DFT results

Na3 Sc1 Te6 Y2 (#12) by r2SCAN with spin–orbit coupling → valence-band spin-orbit splitting ΔSO 0.90 eV, spin-orbit-induced spin splitting in the valence band 0.00 meV, α (VB spin splitting) 0.00 eV Å, energy separation of the spin-split conduction bands 0.00 meV, CB spin-splitting coefficient α 0.00 eV Å
O4 Si1 Th1 (#14) by DFT (r2SCAN) → main component Vzz of the EFG tensor at Th 34.1 ×10²¹ V/m², asymmetry parameter η of the Th EFG tensor 0.50, magnitude of CQ(Th) 2561 MHz, highest NQR transition frequency for Th 735 MHz, main component Vzz of the EFG tensor at Si -1.93 ×10²¹ V/m², asymmetry parameter η of the Si EFG tensor 0.46
SrRu4P12 (Im-3) by DFT (r2SCAN) → interband imaginary permittivity ε″ at 0.5 eV 24, interband imaginary permittivity ε″ at 0.75 eV 22, interband imaginary permittivity ε″ at 1 eV 15, interband imaginary permittivity ε″ at 1.25 eV 8.0, interband imaginary permittivity ε″ at 1.5 eV 7.2, interband imaginary permittivity ε″ at 2 eV 4.2
rhombohedral CoZrF6 by r2SCAN+U → pressure coefficient of the band gap dE_g/dP 32.4 meV/GPa, theoretical hydrostatic deformation potential of the gap (dE_g/dlnV) -0.24 eV, theoretical hydrostatic deformation potential of the lowest direct gap (dE/d ln V) 0.22 eV, slope of ln(magnetic moment) vs. ln(volume) 0.00, bulk modulus −V(∂P/∂V) 7.6 GPa
B4 Mn1 Pr1 (#55) by DFT (r2SCAN) → main component Vzz of the EFG tensor at Mn -4.51 ×10²¹ V/m², asymmetry parameter η of the Mn EFG tensor 0.61, magnitude of CQ(Mn) 36.0 MHz, highest NQR transition frequency for Mn 10.2 MHz
F2 O3 Te2 (#2) by r2SCAN+rVV10 shifted to the HSE06 gap → refractive index at 589 nm in a direction 40° from the a axis 2.02, refractive index at 35° from [001] at a wavelength of 589 nm 2.09, refractive index at 589 nm for light polarized at 36° to b 2.14
Ag1 Pb2 S5 U1 (#36) by hybrid DFT (HSE06) → theoretical smallest direct band-gap energy Eg,dir 1.64 eV
Sr3Pt4In4 (Immm) by DFT (r2SCAN) → unscreened plasma energy of the conduction electrons 3.85 eV, minimum Drude plasma frequency over polarization directions 3.31 eV, energy of the lowest-lying plasmon 11.85 eV, −ε1/ε2 at 633 nm 0.37, solar absorptance αs (opaque) 41 %, T_vis of a 10 nm film 36 %
La4 Pd3 Ru1 (#25) by DFT (r2SCAN) → interband imaginary permittivity ε″ at 0.5 eV 36, interband imaginary permittivity ε″ at 0.75 eV 36, interband imaginary permittivity ε″ at 1 eV 28, interband imaginary permittivity ε″ at 1.25 eV 25, interband imaginary permittivity ε″ at 1.5 eV 23, interband imaginary permittivity ε″ at 2 eV 20
Au6 La2 Zn1 (#164) by DFT (r2SCAN) → electronic density of states at the Fermi level N(EF) 0.42 per eV per atom
Cr3 Ni1 Pt12 (#123) by DFT (r2SCAN) → mean Bader atomic volume of chromium 9.4 Å3, mean Bader atomic volume of nickel 10.0 Å3, mean Bader atomic volume of platinum 16.4 Å3
In1 Li1 Pt1 Sc1 (#216) by DFT (r2SCAN) → real relative permittivity (n² − k²) at 633 nm 21, imaginary dielectric function ε2(633 nm) 7.1